DFT results

MACE-MPA-0 (machine-learned potential) predicts that Nb2Co5Ni (space group Cmmm) has a bulk modulus of 210 GPa.